When a neutral missing At atom (v_At) (7-fold site) in BaH2At (space group Cm) (32-atom supercell) is calculated with LDA, the cell spin magnetic moment is 1.003 Bohr magnetons and the maximum site-projected spin moment is 0.019 Bohr magnetons.

We ran HSE on neutral Pb on the Se site (Pb_Se) (next to 3 Mg and 3 Sn) in MgPbSnSe3 (space group P3m1) (54-atom supercell) (remark: doubtful: a hybrid seldom loses a moment, so this one has probably kept a false state from its start) and found that its cell spin magnetic moment is 0.000 Bohr magnetons and its maximum site-projected spin moment is 0.000 Bohr magnetons.